Computed values

compound  space group  theory  theoretical bandgap [eV]
orthorhombic Ba2 Co1 O4  Pnma  HSE06 hybrid DFT  3.19